Task: estimate the DFT-LDA result for BaSrIn2O6 [Fm-3m].
Answer: isotropic aggregate VS 2.942 km/s and Debye temperature from elastic wave velocities 406.3 K

Q: What does SevenNet-0 (machine-learned potential) give for Cd2Mg3ZnTe6 [P1]?
A: The isotropic aggregate VS is 1.577 km/s and the Debye temperature from elastic wave velocities is 162.8 K.

Q: What does PET-OMat-S (machine-learned potential) give for Na2LaBiTeS3 [Pm]?
A: The isotropic aggregate VS is 2.014 km/s and the Debye temperature from elastic wave velocities is 221.2 K.

Task: estimate the HISS result for Cu2CdSiSe2Te2 [C2].
Answer: isotropic aggregate VS 2.159 km/s and Debye temperature from elastic wave velocities 245.3 K

Q: What does r²SCAN give for Al3NPAs [Imm2]?
A: The isotropic aggregate VS is 4.285 km/s and the Debye temperature from elastic wave velocities is 551.0 K.

Q: What does GGA-PBEsol give for W3Rh5 [Amm2]?
A: The isotropic aggregate VS is 3.243 km/s and the Debye temperature from elastic wave velocities is 444.6 K.

Q: What does PET-OMAD-S (machine-learned potential) give for KTlBr2 [P4/mmm]?
A: The isotropic aggregate VS is 1.255 km/s and the Debye temperature from elastic wave velocities is 127.9 K.

Task: estimate the GGA-PBEsol result for Ru3WO8 [Immm].
Answer: isotropic aggregate VS 3.380 km/s and Debye temperature from elastic wave velocities 515.5 K